crystal, symmetry, theory, mean distance between the copper site and the 10 closest atoms [angstrom]
Mg2Cu2Ga3, C2/m, r2SCAN, 2.645
Cu₅AuAgIn₅, "Cm, No. 8", PBEsol, 2.670